Simulation summary

r²SCAN predicts that an O atom (bonded to 2 In and 1 Ga; 3.32 Å from the defect) at an O vacancy holding one H (charge -1; as H on metal; the missing O was bonded to 2 In and 1 Ga; nearest metals In at 1.6 Å, Ga at 2.4 Å, In at 2.4 Å, Ga at 2.8 Å and Zn at 3.1 Å) in amorphous InGaZnO_x (In/Ga/Zn molar ratio 2/3/1) (remark: not checked against measurements; a learned potential made the glass; metals trap two of the electrons, and in HSE06 such forms are almost never as stable as charge +1; without the cell's charged background, about 0.2 eV higher per unit of positive charge; with the core hole its sign may differ) has an initial-state oxygen 1s core-electron binding energy minus its mean value in the film without defects of -0.60 eV and an initial-state O 1s core-level binding energy shift relative to the same atom in the defect-free structure of -0.34 eV.

r2SCAN on r2SCAN+rVV10 geometries gives intact adsorbed CH3F on TiSi2(001) (Strukturbericht C54, clean surface) (surface coverage 0.64 nm⁻²) (remark: the thin slab distorts; the surface is metastable, as it has a lower form) a post-adsorption work function φ of 3.27 eV.

HSE06-D3(BJ)//r2SCAN+rVV10 predicts that a neutral Al atom on Ge's site in Cl-terminated Ge(110) (periodic surface cell, 1.36 nm²) (remark: r2SCAN+rVV10 missed its lab check; includes the strain of a crowded layer) has a ΔE_seg(L6→L2), negative for favourable segregation of 0.07 eV, a segregation energy, 6th atomic layer → 3rd atomic layer (negative = favourable) of 0.01 eV and an energy change on moving the atom from the sixth to the fourth layer of -0.01 eV.

r²SCAN gives the Be_In-P_In complex in zincblende InP (charge +1, Cs symmetry, atom: the defect's Be, with 4 P as neighbours) (remark: further local modes may be missing; the cell may be too small) a highest local vibrational mode (LVM) frequency with only this atom allowed to move of 472 cm⁻¹, a ν̃_E (intermediate-stiffness axis, all other atoms fixed) of 427 cm⁻¹ and a ν̃_E (softest axis, all other atoms fixed) of 261 cm⁻¹.

HSE06 gives Sc_Ba in rhombohedral BaTiO3 [R3m] (chemical potentials referenced to the elemental phases) (remark: a hybrid suits this metal reservoir poorly; not checked against measurements) a defect formation energy with EF halfway between the VBM and CBM of -0.72 eV, an equilibrium charge state for a mid-gap Fermi level of 1 e, an E_f(q = +1, EF = E_VBM) of -2.80 eV and an E_f(q = 0, EF = E_VBM) of 0.76 eV.

RPBE gives a single Sb atom adsorbed on Rh(100) (remark: not checked against measurements) an adsorption energy referenced to the isolated gas-phase atom (negative if bound) of -4.600 eV.

HSE06 gives Hg on Ti's site in rutile TiO2 [P42/mnm] (charge -1, spin 1/2, about Ci symmetry) (remark: this charge is never the stable one) an integrated spin density summed over all Hg sites of 0.26 electrons, an integrated spin density summed over all O sites of 0.75 electrons and an integrated spin density summed over all Ti sites of -0.01 electrons.

PBEsol on rescaled r2SCAN geometries predicts that a substrate-free layer, 1.18 nm thick, parallel to the (100) plane of Mo3Al [Pm-3n] (thickness: 9 atomic layers, termination: Al/Mo on each face, T = 300 K, J ∥ more conductive in-plane <100> axis) (remark: not checked against measurements) has a conductance per unit width in the ballistic limit (Fermi energy shifted by -0.2 eV) of 11.9 G₀/nm, a conductance per unit width in the ballistic limit (Fermi energy shifted by -0.1 eV) of 12.0 G₀/nm, a conductance per unit width in the ballistic limit (Fermi energy shifted by +0.1 eV) of 12.2 G₀/nm and a conductance per unit width in the ballistic limit (Fermi energy shifted by +0.2 eV) of 11.9 G₀/nm.

PBEsol ΔSCF on r2SCAN+rVV10 geometries gives a C atom (bonded to H, 2 C and Ru, and to Mo of the surface) of intact adsorbed (2,4-dimethylpentadienyl)(ethylcyclopentadienyl)ruthenium on bare Mo(110) (coverage 0.89 per nm²) (remark: its lab check passed, but had no case like this; partly dissociated, with a bond stretched by over 18%) a BE(C 1s) relative to the Fermi edge with single-line experimental calibration of 284.89 eV.

HSE06-D3//r2SCAN+rVV10 gives Sn(NMe2)4 adsorbed on a free monolayer of WSe2 (0.66 intact molecules per nm²) (remark: not checked against measurements) an adsorption energy E_ads (negative = exothermic) of -1.13 eV.

DD-r2SCAN gives V_P in 3C-GaP (overall spin moment 1 μB when the defect charge is 0, 0 μB when it is -1) (remark: one charge is never the lowest (negative U); such values missed their lab check) a vertical optical emission energy, conduction band to defect, charge 0 before capture of 0.42 eV, a vertical photoionization energy for electron emission from charge state -1 of 1.78 eV, a vertical emission energy for radiative capture of a hole by the defect in charge state -1 of 0.57 eV and a vertical photoionization energy for hole emission from charge state 0 of 1.93 eV.

r2SCAN+rVV10 gives initially bare (110)-oriented rutile GeO2 after a surface uptake of 2.8 × 10¹⁴ HCl/cm² (1.07 nm^2 surface supercell) (remark: sensitive to the slab's thickness) a change in vacuum level on surface modification, aligned to the potential in the slab interior of -0.25 eV.

r²SCAN predicts that an interstitial N2 molecule in amorphous In-Zn oxide (In:Zn = 1:1) (remark: a learned potential made the glass; not checked against measurements; a lower hop is often missed; one hop doesn't show how mobile it is) has a standard deviation of the lowest single-hop N2 migration barrier over void-adjacent sites in charge state 0 of 0.72 eV.

HISS + transition-state theory with a kT/h prefactor predicts that near-interface oxygen vacancy in a-Hf0.5Zr0.5O2/a-SiO2 (5.6 Å into the amorphous Hf0.5Zr0.5O2 from interface 1, total charge +1, reaction: H in the O vacancy → the vacancy + H on a nearby anion) (remark: one path at one site in one model; an end point may not be fully relaxed; may include a change elsewhere in the stack; a lower spin state wasn't relaxed; not checked against measurements) has a log10 of the ZPE-corrected forward rate constant in s⁻¹ at 125 °C of -21.5, a log10 of the ZPE-corrected forward rate constant in s⁻¹ at 400 °C of -7.2, a log10(k_rev/s⁻¹) with zero-point energy correction at 125 °C of 7.6 and a log10(k_rev/s⁻¹) with zero-point energy correction at 400 °C of 10.0.

DD-PBE0 on HSE06 geometries predicts that Nb_C in C [Fd-3m] (charge state 0, S = 1/2, approximately D2d symmetry) has an integrated spin density summed over all C sites of 0.34 electrons and an integrated spin density summed over all Nb sites of 0.66 electrons.

HSE06 ΔSCF on r2SCAN+rVV10 geometries predicts that a C atom (in C5H5; bonded to 2 H and 2 C) of reacted MgCp2 (turned into C10H10ClMg (with Cl from the slab, on Cl and Si)) on Cl/Si0.5Ge0.5(100)-(2×1) with two Cl per dimer, one on each atom (surface coverage 0.82 nm⁻²) (remark: not checked against measurements; one random arrangement of the alloy; other products may be lower) has a C 1s XPS chemical shift vs. C bonded to H, 2 C and Mg in gaseous Cp2Mg of 0.33 eV.